SrCeBr6 (C2/m) was studied in r2SCAN with spin–orbit coupling, where its r2SCAN gap with the coupling equals 1.20 eV.
Rb2UZrO6 (Fm-3m) was studied in r2SCAN with spin–orbit coupling, where its r2SCAN gap with the coupling equals 1.94 eV.
Within r2SCAN with spin–orbit coupling, MgTeO3 (Pnma) is found to have a r2SCAN gap with the coupling of 3.85 eV.
Tl2HgBr2Cl2 (C2/m) was studied in r2SCAN with spin–orbit coupling, where its r2SCAN gap with the coupling equals 1.91 eV.
In the lab, LaF3 (P-3c1) shows a band gap of 9.7 eV. LaF3 (Pmmn) was studied in r2SCAN with spin–orbit coupling, where its r2SCAN gap with the coupling equals 6.26 eV.
Within r2SCAN with spin–orbit coupling, Rb3KNa2Br6 (C2/m) is found to have a r2SCAN gap with the coupling of 4.71 eV.
C13H8Cl2O (C2/c) was studied in r2SCAN with spin–orbit coupling, where its r2SCAN gap with the coupling equals 2.94 eV.
Within r2SCAN with spin–orbit coupling, C2H6N4S (P-1) is found to have a r2SCAN gap with the coupling of 4.78 eV.
Within r2SCAN with spin–orbit coupling, Sr2CaP2 (Ibam) is found to have a r2SCAN gap with the coupling of 1.58 eV.
C18H34N4O10U (P-1) was studied in r2SCAN with spin–orbit coupling, where its r2SCAN gap with the coupling equals 2.01 eV.
Li3GaF6 (Pna21) was studied in r2SCAN with spin–orbit coupling, where its r2SCAN gap with the coupling equals 7.80 eV.
Within r2SCAN with spin–orbit coupling, MgC2O4 (P21/c) is found to have a r2SCAN gap with the coupling of 4.01 eV.
Within r2SCAN with spin–orbit coupling, Cs2TlCd2F7 (I4/mmm) is found to have a r2SCAN gap with the coupling of 4.67 eV.
Within r2SCAN with spin–orbit coupling, La3CuSnS7 (P63) is found to have a r2SCAN gap with the coupling of 2.09 eV.
Within r2SCAN with spin–orbit coupling, KScGeCl6 (P-31c) is found to have a r2SCAN gap with the coupling of 3.44 eV.
C10H11BrN3O3Re (P-1) was studied in r2SCAN with spin–orbit coupling, where its r2SCAN gap with the coupling equals 3.55 eV.
Zn3Al2Se6 (R3) was studied in r2SCAN with spin–orbit coupling, where its r2SCAN gap with the coupling equals 2.31 eV.
Y3Ag4InS8 (R-3m) was studied in r2SCAN with spin–orbit coupling, where its r2SCAN gap with the coupling equals 0.13 eV.
Measurements on RbCl (NaCl structure, Fm-3m) find a band gap of 8.35 eV. Within r2SCAN with spin–orbit coupling, CsCl-type RbCl is found to have a r2SCAN gap with the coupling of 5.94 eV.
Na2LaBiS4 (P2/m) was studied in r2SCAN with spin–orbit coupling, where its r2SCAN gap with the coupling equals 1.80 eV.
Within r2SCAN with spin–orbit coupling, beta-Tl2UO2(TeO3)2 is found to have a r2SCAN gap with the coupling of 1.74 eV.
C22H26Br2N2O2 (P-1) was studied in r2SCAN with spin–orbit coupling, where its r2SCAN gap with the coupling equals 2.86 eV.
SrMgCu2H6 (C2/c) was studied in r2SCAN with spin–orbit coupling, where its r2SCAN gap with the coupling equals 1.48 eV.
K2(OH)Cl (P21/m) was studied in r2SCAN with spin–orbit coupling, where its r2SCAN gap with the coupling equals 4.50 eV.